RPBE//r²SCAN+rVV10 run on fluorinated m-ZrO2(-111) with 18.0 F/nm², reaction ZrCl3* + F* → Zr vacancy + ZrFCl3(g) at a top Zr atom (originally bonded to 6 F; already out on the surface, 6.4 Å from its lattice site), surface: rebuilt, cell area: 1.33 nm² (remark: not checked against measurements; the surface has many rebuilt forms, and lower ones may exist; the surface is metastable, as it has a lower form) finished: etch product desorption energy = 0.60 eV
PBE0-D3(BJ)/SMD//B3LYP-D4 run on the aqueous cleavage of the Si-O bond of Si(OH)F2-OSiH3 (a cluster model of SiO2) by H3PO4, 4 further explicit waters, etchant at 1 mol/L, associative path (remark: this method missed its lab check; the change with temperature is unreliable) finished: log10(k_Eyring/s⁻¹) per bond at 80 °C with 1 mol/L etchant = 3.9, log10(k_Eyring/s⁻¹) per bond at 160 °C with 1 mol/L etchant = 3.8